ordered In0.5Ga0.5S, 2D sheet, lattice fixed to that of InGaSe2
functional: GGA-PBE
EA: 5.0 eV